Calculated properties

glassy PbO-Al2O3-HfO2 (molar ratio 43.4:20.5:36.1); r²SCAN (remark: a learned potential made the glass); total dielectric constant (electronic + ionic) 16.9
glassy SnO2-ZnO-MgO (molar ratio 43:35:22); r²SCAN (remark: a learned potential made the glass); total dielectric constant (electronic + ionic) 14.1
amorphous Hf59Al41 oxynitride with 19% N; r2SCAN+rVV10 (remark: a learned potential made the glass); mass density 7.548 g/cc; modulus of elasticity in tension 157 GPa; average number of nearest neighbors per cation 5.49; mean bond distance 2.025 angstrom; formation energy E_f -3.11 eV per atom
amorphous Ta80Y14Zr6 oxide; r²SCAN (remark: a learned potential made the glass); total dielectric constant (electronic + ionic) 17.2
glassy In2O3-MgO (molar ratio 55:45); r2SCAN with HSE06's shift (remark: a learned potential made the glass); refractive index n at λ = 633 nm 2.045
glassy SnO2-In2O3-Ga2O3 (18.4 mol% In2O3 and 17.7 mol% Ga2O3, balance SnO2); r2SCAN with HSE06's shift (remark: a learned potential made the glass); calculated Tauc optical gap 2.33 eV; refractive index n at λ = 633 nm 2.049
glassy Se51Si24Ge15Sb10; r2SCAN+rVV10 (remark: a learned potential made the glass); mass density 4.044 g/cc; modulus of elasticity in tension 23.2 GPa; mean coordination number 2.89; mean bond distance 2.414 angstrom; formation energy E_f -0.223 eV per atom
glassy Bi2O3-TiO2-PbO (molar ratio 33.3:40:26.7); r2SCAN+rVV10 (remark: a learned potential made the glass); mass density 7.390 g/cc; modulus of elasticity in tension 47.2 GPa; average number of nearest neighbors per cation 5.17; mean bond distance 2.206 angstrom; formation energy E_f -2.00 eV per atom
amorphous Zr66Ti14Si12Al8 oxide; r²SCAN (remark: a learned potential made the glass); total dielectric constant (electronic + ionic) 19.3
glassy La0.8Mg0.12Sr0.08O1.28N0.08; r²SCAN (remark: a learned potential made the glass); total dielectric constant (electronic + ionic) 25.5
amorphous B44Ge36Si20 oxide; r2SCAN+rVV10 (remark: a learned potential made the glass); mass density 2.682 g/cc; modulus of elasticity in tension 37.0 GPa; average number of nearest neighbors per cation 3.57; mean bond distance 1.579 angstrom; formation energy E_f -2.29 eV per atom
melt-quenched amorphous Co55Fe24P21; r²SCAN (remark: a learned potential made the glass); mass density 7.787 g/cc; mean coordination number 12.1; mean bond distance 2.500 angstrom; formation energy E_f -0.133 eV per atom
glassy Zr0.64Y0.36O0.73N0.73; r2SCAN with HSE06's shift (remark: a learned potential made the glass); calculated Tauc optical gap 3.12 eV; refractive index n at λ = 633 nm 2.480
amorphous Hf36Al29Zr23Si12 oxide; r²SCAN (remark: a learned potential made the glass); total dielectric constant (electronic + ionic) 14.7
glassy Hf0.51Al0.49O0.95N0.54; r²SCAN (remark: a learned potential made the glass); total dielectric constant (electronic + ionic) 16.9
amorphous Si60Mg40 oxide; r²SCAN (remark: a learned potential made the glass); total dielectric constant (electronic + ionic) 6.13
glassy Si0.39Sr0.39Ta0.22O0.91N0.54; HSE (remark: a learned potential made the glass); calculated band gap (tail states included) 3.78 eV
glassy Ta2O5-HfO2-ZrO2 (molar ratio 29.9:57.1:13); r2SCAN with HSE06's shift (remark: a learned potential made the glass); calculated Tauc optical gap 4.71 eV; refractive index n at λ = 633 nm 2.133
glassy Ta2O5-Sc2O3 (molar ratio 65:35); r2SCAN+rVV10 (remark: a learned potential made the glass); mass density 6.794 g/cc; modulus of elasticity in tension 112 GPa; average number of nearest neighbors per cation 5.83; mean bond distance 2.021 angstrom; formation energy E_f -3.27 eV per atom
glassy In2O3-Al2O3-SiO2 (molar ratio 71.6:11.9:16.5); r2SCAN with HSE06's shift (remark: a learned potential made the glass); refractive index n at λ = 633 nm 2.003
glassy Te34Sb30Se19Ge17; r2SCAN+rVV10 (remark: a learned potential made the glass); mass density 5.554 g/cc; modulus of elasticity in tension 22.8 GPa; mean coordination number 2.77; mean bond distance 2.751 angstrom; formation energy E_f -0.0347 eV per atom
glassy HfO2-SiO2-SrO (molar ratio 70:24:6); r2SCAN+rVV10 (remark: a learned potential made the glass); mass density 7.429 g/cc; modulus of elasticity in tension 111 GPa; average number of nearest neighbors per cation 5.80; mean bond distance 2.061 angstrom; formation energy E_f -3.51 eV per atom
glassy Si0.35C0.11N0.33H0.21 (density 2.278 g/cm³); r²SCAN (remark: a learned potential made the glass); total dielectric constant (electronic + ionic) 6.84
glassy Al2O3-SiO2 (molar ratio 66.7:33.3); r2SCAN with HSE06's shift (remark: a learned potential made the glass); calculated Tauc optical gap 5.85 eV; refractive index n at λ = 633 nm 1.645